crystal; space group; system; theory; result
Ti₂ZnAl₃; -; (100) surface slab, about 8 Å thick (on the ordered crystal's own axes), with Ga for the outermost Al; r²SCAN; electronic density of states near the Fermi level (within about 0.2 eV) 0.550 states/eV per atom
ZnTiO₃; No. 2; neutral O vacancy (V_{O}) (4-fold site), 30-atom cell, from the pure elements; HSE; formation energy E_f 4.87 eV
Mg2ZnHgSe2Te2; Amm2; -; GGA-PBEsol; mean atomic volume 28.9 Å^3/atom
RuNiCuAl₂; No. 107; (100) surface plane, 8.9 Å film; HSE; work function φ 3.98 eV
Ta₂MnFe; No. 123; (110) surface plane, 8.6 Å film; GGA-PBEsol; work function φ 4.68 eV
Ca₂GaAl₂; No. 12; neutral Ca vacancy (V_{Ca}) (15-fold site), 30-atom cell; GGA-PBEsol; electronic density of states near the Fermi level (within about 0.4 eV) 0.510 states/eV per atom
Zr6RuInSi; P-6; -; GGA-PBEsol; mean atomic volume 20.2 Å^3/atom
Sc₃Zn₂Ga; No. 123; neutral H at an interstitial site (Hᵢ), 24-atom cell; r²SCAN; maximum host-atom displacement 0.225 Å
Na₂PbMnCl₆; No. 146; neutral Na vacancy (V_{Na}) (site 1 of 2), 30-atom cell, from the pure elements; r²SCAN; formation energy E_f 3.96 eV
CaLaZn; I4mm; -; HISS; electronic density of states near the Fermi level (within about 0.4 eV) 0.796 states/eV per atom
Hg₃Se₂Te; No. 25; neutral Se vacancy (V_{Se}) (site 1 of 3), 24-atom cell, from the pure elements; r²SCAN; formation energy E_f 1.77 eV
Zn8N4H3F; C222; -; r²SCAN; mh* (harmonic average over directions) 0.523 mₑ